At the DFT-r2SCAN level, cubic Y4SeS3 (space group Pm-3m, No. 221) shows a formation energy of -2.2 eV per atom.